Calculated properties

Formula & Symmetry & System & Theory & Result \\
\hline
LuZrFeGe2 & C2/m & - & rev-vdW-DF2 & density of electronic states g(E) within roughly 0.2 eV on either side of the Fermi level 0.678 states/eV per atom \\
Sc2V2O7 & No. 12 & ferromagnetic order & DFT-HSE06 & magnetic moment per atom 0.18 μB per atom \\